| Crystal | Space group | Theory | Result |
|---|---|---|---|
| Ba$_2$Sr$_2$P$_2$O | I4/mmm | DFT-r2SCAN | cell volume per atom 28.5 Å^3/atom |
| CsLaLuF$_7$ | Amm2 | SevenNet-0 (machine-learned potential) | lowest zone-centre optic mode frequency (negative when imaginary) 44.95 cm^-1 |